{"formula": "skutterudite CoAs3", "sg": "Im-3", "xc": "PET-MAD, harmonic, on a structure that the potential relaxed and DFT didn't", "remark": "without LO-TO splitting", "maximum zone-center phonon frequency (no LO-TO splitting) [1/cm]": 303}